Computed values

vdW-DF-C09 predicts that ScTe₂Sb₃Se (space group R3m) (with the lattice vectors of ScTe₂Bi₃Se) has a theoretical band gap Eg of 0.0 eV.